Calculated properties

Al7BN8 (Cm), Er on Al's site, an ordered alloy, on the 4b site with 4 N neighbours at a mean 1.90 Å; r2SCAN meta-GGA; minimum Er–N interatomic distance in charge state +2 2.14 Å; off-center displacement of Er (charge state +2) 0.31 Å; minimum Er–N interatomic distance in charge state 0 2.14 Å; off-center displacement of Er (charge state 0) 0.19 Å